{"formula": "tetragonal NbO2 (niobium oxide)", "sg": "I41/amd", "case": "+3% biaxial strain in the (001) plane", "xc": "r2SCAN meta-GGA", "density of states within about 0.2 eV of the Fermi energy [states/eV per atom]": 0.310, "mean in-plane stress σ∥ (positive = tensile) [GPa]": 17.55}
{"formula": "tetragonal Nb-W compound NbW8", "sg": "I4/mmm", "case": "-1.5% biaxial strain in the (001) plane", "xc": "DFT (PBEsol)", "density of states within about 0.2 eV of the Fermi energy [states/eV per atom]": 0.401, "strain energy per atom [meV atom⁻¹]": 13.48, "mean in-plane stress σ∥ (positive = tensile) [GPa]": -8.975}
{"formula": "HgCd2SnS4", "sg": "Cmmm", "case": "on the lattice of HgPb2SnS4", "xc": "HSE06 hybrid DFT", "density of states within about 0.2 eV of the Fermi energy [states/eV per atom]": 0.127}
{"formula": "rhombohedral BaNbP2 (barium niobium phosphide)", "sg": "R-3m", "xc": "HSE06 hybrid DFT", "density of states within about 0.2 eV of the Fermi energy [states/eV per atom]": 0.528, "avg. Fermi velocity vF [10⁵ m/s]": 4.442}
{"formula": "tetragonal ErSnO (erbium tin oxide)", "sg": "P4/nmm", "xc": "r2SCAN meta-GGA", "density of states within about 0.2 eV of the Fermi energy [states/eV per atom]": 1.131, "electron spin polarization in an energy window around EF [%]": -82.36, "maximum spin magnetic moment on a single atom [μB]": 2.911}
{"formula": "rhombohedral NbReS4 (niobium rhenium sulfide)", "sg": "R3m", "xc": "optB88-vdW", "density of states within about 0.2 eV of the Fermi energy [states/eV per atom]": 0.671}
{"formula": "monoclinic NbS4Se2Sn2", "sg": "C2/m", "case": "+1.5% biaxial strain in the (001) plane, other dimensions held", "xc": "HSE06+D3(BJ)", "density of states within about 0.2 eV of the Fermi energy [states/eV per atom]": 0.168, "strain energy per atom [meV atom⁻¹]": 3.716, "mean in-plane stress σ∥ (positive = tensile) [GPa]": 1.613}
{"formula": "tetragonal Sc-Ti-Cu compound Sc2TiCu", "sg": "P4/mmm", "case": "-1.5% uniaxial strain along [001]", "xc": "HSE06 hybrid DFT", "density of states within about 0.2 eV of the Fermi energy [states/eV per atom]": 0.811, "avg. Fermi velocity vF [10⁵ m/s]": 3.204}
{"formula": "orthorhombic Ti-Au compound Ti2Au3", "sg": "Cmcm", "xc": "optB88-vdW", "density of states within about 0.2 eV of the Fermi energy [states/eV per atom]": 0.676, "electron spin polarization in an energy window around EF [%]": 26.69, "maximum spin magnetic moment on a single atom [μB]": 0.660}
{"formula": "hexagonal Nb-Fe-Al compound Nb6FeAl2", "sg": "P-62m", "xc": "HSE06 hybrid DFT", "density of states within about 0.2 eV of the Fermi energy [states/eV per atom]": 0.464}
{"formula": "tetragonal B2Co2LaO3Y2", "sg": "I4/mmm", "xc": "SOGGA", "density of states within about 0.2 eV of the Fermi energy [states/eV per atom]": 0.359}
{"formula": "orthorhombic Ta-Cu compound TaCu2", "sg": "Immm", "xc": "DFT (PBEsol)", "remark": "doubtful", "density of states within about 0.2 eV of the Fermi energy [states/eV per atom]": 0.368}
{"formula": "rhombohedral Sc-Pt-Au-Ga compound Sc4PtAu2Ga", "sg": "R-3m", "case": "on the lattice of Sc4PtCu2Ga", "xc": "HSE06 hybrid DFT", "density of states within about 0.2 eV of the Fermi energy [states/eV per atom]": 0.445}
{"formula": "tetragonal Cs2F5NbORb", "sg": "I4mm", "xc": "r2SCAN meta-GGA", "density of states within about 0.2 eV of the Fermi energy [states/eV per atom]": 0.552}
{"formula": "A15 SiV3", "case": "+1% uniaxial strain along [110], other dimensions held", "xc": "SCAN+rVV10", "density of states within about 0.2 eV of the Fermi energy [states/eV per atom]": 1.442}
{"formula": "monoclinic Ti-Mo-Al compound TiMo4Al", "sg": "C2/m", "case": "+0.75% uniaxial strain along [001]", "xc": "DFT-LDA", "density of states within about 0.2 eV of the Fermi energy [states/eV per atom]": 0.828}
{"formula": "hexagonal Sc3CoGa3Ge2 (scandium cobalt gallium germanide)", "sg": "P-62m", "xc": "r2SCAN meta-GGA", "density of states within about 0.2 eV of the Fermi energy [states/eV per atom]": 0.284, "G_VRH [GPa]": 76.34, "Hill-averaged Young's modulus [GPa]": 184.9, "single-crystal elastic constant C11 [GPa]": 189.2, "single-crystal elastic constant C12 [GPa]": 58.83, "single-crystal elastic constant C13 [GPa]": 64.58}
{"formula": "tetragonal TaMoN (tantalum molybdenum nitride)", "sg": "P4/nmm", "case": "+2% uniaxial strain along [001]", "xc": "DFT (PBEsol)", "density of states within about 0.2 eV of the Fermi energy [states/eV per atom]": 0.259, "strain energy per atom [meV atom⁻¹]": 6.568, "axial stress under uniaxial loading (tensile positive) [GPa]": 8.631}
{"formula": "hexagonal CaAs (calcium arsenide)", "sg": "P63/mmc", "case": "started as NiAs type", "xc": "DFT-LDA", "density of states within about 0.2 eV of the Fermi energy [states/eV per atom]": 0.682, "avg. Fermi velocity vF [10⁵ m/s]": 5.072, "energy per atom referenced to the P-62m structure [meV atom⁻¹]": 296.7}
{"formula": "TbCuAs2", "sg": "P4/nmm", "case": "-0.75% biaxial strain in the (001) plane", "xc": "r2SCAN meta-GGA", "density of states within about 0.2 eV of the Fermi energy [states/eV per atom]": 1.222, "electron spin polarization in an energy window around EF [%]": -82.26, "maximum spin magnetic moment on a single atom [μB]": 5.993, "strain energy per atom [meV atom⁻¹]": 1.259, "mean in-plane stress σ∥ (positive = tensile) [GPa]": -1.415}
{"formula": "BaAuGa2", "sg": "Cmcm", "xc": "DFT-LDA", "density of states within about 0.2 eV of the Fermi energy [states/eV per atom]": 0.417}
{"formula": "tetragonal Nb-Mo compound Nb4Mo", "sg": "I4/m", "xc": "DFT (PBEsol)", "density of states within about 0.2 eV of the Fermi energy [states/eV per atom]": 1.123}
{"formula": "tetragonal Sc-Ru-Ga compound Sc3Ru2Ga", "sg": "P4/mmm", "case": "+1% biaxial strain in the (001) plane", "xc": "DFT-LDA", "density of states within about 0.2 eV of the Fermi energy [states/eV per atom]": 0.514}
{"formula": "fcc Rh", "xc": "DFT (PBEsol)", "density of states within about 0.2 eV of the Fermi energy [states/eV per atom]": 1.290, "avg. Fermi velocity vF [10⁵ m/s]": 6.190}